DFT results

[transition-state theory on rev-vdW-DF2//r²SCAN+rVV10] amorphous SiO2 with 4.1 OH per nm², tricarbonyl(1,3-cyclohexadiene)ruthenium adsorbed on a full inhibitor layer of (dimethylamino)trimethylsilane (bound by SiMe3(NMe2) + H* → SiC3H9* + C2H7N; 2.8 per nm²), less one molecule per cell,, 1.45 nm² cell (remark: not checked against measurements; one patch of a glass that a learned potential made; the slab has a lower form; with estimated vibrations): log10 of the rate constant of molecular desorption in s⁻¹ (150 °C) = 12.5
[transition-state theory on optB88-vdW//r²SCAN+rVV10] a-HfO₂ (6.7 OH/nm²), H2 adsorbed on a full inhibitor layer of trimethoxy(propyl)silane (bound by Si(nPr)(OMe)3 + H* → SiC5H13O2* + CH4O; 2.5 per nm²), simulation cell cross-section 1.19 nm² (remark: r2SCAN+rVV10 missed its lab check on layers' densities and losses; one patch of a glass that a learned potential made; the reference surface relaxed to a lower form): log10 of the rate constant of molecular desorption in s⁻¹ (150 °C) = 11.8, log10 of the rate constant of molecular desorption in s⁻¹ (250 °C) = 11.8, log10 of the rate constant of molecular desorption in s⁻¹ (350 °C) = 11.7, log10 of the rate constant of molecular desorption in s⁻¹ (450 °C) = 11.7
[transition-state theory on optB88-vdW//r²SCAN+rVV10] bare Cu(111), tricarbonyl(trimethylenemethane)ruthenium adsorbed on a full inhibitor layer of hexafluoroacetylacetone (enol) (bound by Hhfac → C5HO2F6* + ½ H2; 2.7 per nm²), 1.48 nm² cell (remark: not checked against measurements; with estimated vibrations): log10 of the rate constant of molecular desorption in s⁻¹ (150 °C) = 12.6
[transition-state theory on r²SCAN+rVV10] clean W(110), NH3 adsorbed on a full inhibitor layer of (dimethylamino)trimethylsilane (bound by SiMe3(NMe2) → SiC5H14N* + ½ H2; 2.0 per nm²), simulation cell cross-section 1.48 nm² (remark: this method missed its lab check on layers' densities and losses; includes a rearrangement of the surface): log10 of the rate constant of molecular desorption in s⁻¹ (150 °C) = 12.8